{"formula": "LiLa2CuO2S2", "sg": "P-4m2", "case": "+1.6% biaxial strain in the (100) plane, other dimensions held", "xc": "GW (G₀W₀@HSE06)", "calculated minimum direct band gap [eV]": 3.445}
{"formula": "LiZn2GaO4", "sg": "I-42m, No. 121", "xc": "HSE", "calculated minimum direct band gap [eV]": 3.582}
{"formula": "InAl2Sb3", "sg": "Imm2, No. 44", "xc": "SOGGA11-X", "calculated minimum direct band gap [eV]": 2.976}
{"formula": "GaAl4P5", "sg": "I-4, No. 82", "case": "-1.6% biaxial strain in the (001) plane", "xc": "r²SCAN", "calculated minimum direct band gap [eV]": 2.190}
{"formula": "Sc2S2Se", "sg": "Immm, No. 71", "case": "+1% uniaxial strain along [001]", "xc": "HSE", "calculated minimum direct band gap [eV]": 2.630}
{"formula": "Ca2LaNbO6", "sg": "R3, No. 146", "case": "at 16 GPa", "xc": "HSE", "calculated minimum direct band gap [eV]": 5.523}
{"formula": "MgGeSe2", "sg": "P63mc, No. 186", "xc": "DSH", "calculated minimum direct band gap [eV]": 2.805}
{"formula": "Ba2SrCaS4", "sg": "P2/m, No. 10", "case": "+2.25% uniaxial strain along [100]", "xc": "LDA (VWN)", "calculated minimum direct band gap [eV]": 2.004}
{"formula": "KScO2", "sg": "P63/mmc", "xc": "HSE", "calculated minimum direct band gap [eV]": 5.958}
{"formula": "Cd5BeS4Se2", "sg": "Pmm2, No. 25", "xc": "BEEF-vdW", "calculated minimum direct band gap [eV]": 1.062}
{"formula": "Sr3Ca3GeO8", "sg": "C2/m, No. 12", "case": "+1.5% biaxial strain in the (001) plane", "xc": "r2SCAN+D3(BJ)", "calculated minimum direct band gap [eV]": 2.616}
{"formula": "2H-WS2", "case": "+2% biaxial strain in the (0001) plane, other dimensions held", "xc": "r2SCAN+rVV10", "calculated minimum direct band gap [eV]": 1.645, "expt.": "unstrained WS2 (P63/mmc): smallest direct gap 1.98 eV (300 K, A exciton transition energy, exciton binding not added)"}
{"formula": "MgCu2GeTe4", "sg": "I-42m, No. 121", "case": "+4.5% biaxial strain in the (001) plane, other dimensions held", "xc": "B1WC", "calculated minimum direct band gap [eV]": 0.654}
{"formula": "Cs3RbAu2P2", "sg": "Pm", "xc": "OFR2", "calculated minimum direct band gap [eV]": 0.903}
{"formula": "MgZn5O6", "sg": "P-3m1, No. 164", "case": "at 12 GPa", "xc": "HSE", "calculated minimum direct band gap [eV]": 3.479}
{"formula": "LuTaO4", "sg": "C2/c", "case": "on the lattice of LaTaO4", "xc": "HSE", "calculated minimum direct band gap [eV]": 5.720}